First-principles data

PBEsol on HSE06 geometries run on hexagonal La2O3 (P-3m1), F on O's site, charge 0, spin 1/2, on the O site with 6 La at a mean 2.73 Å, about C3v symmetry, nucleus: La with 6 O at 2.33 to 2.79 Å and 1 F at 2.79 Å, 3.73 Å from the atom with the most spin, mean of 3 alike (remark: hardly checked against measurements for such a metal; this charge is never the stable one; the defect's images may have set the spin's place; the orbital term is left out, and may be large; the isotropic part lacks core polarization) finished: ¹³⁹La Fermi contact hyperfine coupling = -4.75 MHz, anisotropic HF constant b of ¹³⁹La (defined by A∥ = a + 2b) = 3.01 MHz